According to r2SCAN+rVV10, a metal-ferroelectric-metal stack of (001)-oriented P4mm PbTiO3 and Pt(001) electrodes at zero bias (17 cation planes thick, ending in TiO2, fcc Pt strained to fit the film, abrupt single-domain model, with Al in place of all the outermost cations at its top interface, polarized toward the top interface, reached by spontaneous reversal from the opposite polarity, planes counted from the interface that the polarization points away from) (remark: not checked against measurements) has an out-of-plane component of the cation–anion relative polar displacement for cation layer 1 of 0.23 angstrom, an out-of-plane component of the cation–anion relative polar displacement for cation layer 2 of 0.35 angstrom, an out-of-plane component of the cation–anion relative polar displacement for cation layer 3 of 0.29 angstrom, an out-of-plane component of the cation–anion relative polar displacement for cation layer 4 of 0.36 angstrom, an out-of-plane component of the cation–anion relative polar displacement for cation layer 5 of 0.28 angstrom and an out-of-plane component of the cation–anion relative polar displacement for cation layer 6 of 0.36 angstrom.